Simulation summary

Calculations on the (100) facet of TiW2 (#12) (7.8 Å thick film) with DFT-LDA yield a work function of 4.0 eV.